Task: estimate the DFT-r2SCAN result for the neutral V_Ga defect (site 1 of 2) in monoclinic In5Ga2PSb6 in No. 8 (42-atom simulation cell).
Answer: average outward displacement of the defect's nearest neighbors -0.211 Å and maximum atomic displacement in the host lattice 0.402 Å

Task: estimate the DFT-PBEsol result for the Al_Sn defect in a sheet of NbSn2S6 (sublattice concentration 1/8).
Answer: mean density of states in a window of roughly ±0.4 eV centred on E_F 0.228 states/eV per atom

Task: estimate the DFT-r2SCAN result for the neutral V_In defect (site 2 of 4) in triclinic In2PSb in No. 1 (32-atom simulation cell).
Answer: average outward displacement of the defect's nearest neighbors -0.396 Å and maximum atomic displacement in the host lattice 0.561 Å

Q: What does PBEsol+D3(BJ) give for an ultrathin sheet of monoclinic AsP in No. 10 (layer count 2)?
A: The VBM depth below vacuum is 5.2 eV.